DFT results

With r2SCAN, we obtain for SrGa [No. 62] a ħω_p of 2.89 eV, a square root of the mean-square Fermi velocity of 3.72 ×10⁵ m/s, a ρ_0λ product of 23.2 ×10⁻¹⁶ Ω m², an ω_p,min of 2.30 eV, an ω_p,max of 3.68 eV and a ρ × λ (best axis) of 14.6 ×10⁻¹⁶ Ω m².
With r2SCAN, we obtain for Cu2MnCr3S8 [No. 53] an absolute value of eQV_zz/h at the manganese nucleus of 4.42 MHz and a maximum manganese nuclear quadrupole resonance (NQR) frequency of 1.29 MHz.
With r²SCAN+rVV10, we obtain for LiAg2NbSe4 [No. 111] an energy above hull (E_hull) of 35 meV atom⁻¹, an atomisation energy per atom of 3.86 eV/atom and a calculated density of 4.57 g/cc.
With r2SCAN, we obtain for Ra4CmIr3O12 [No. 12] a mean Bader effective charge Q_B of Ra of 1.66 e, a mean net Bader charge per curium atom of 2.09 e, a mean Bader effective charge Q_B of Ir of 1.72 e and a mean Bader effective charge Q_B of O of -1.16 e.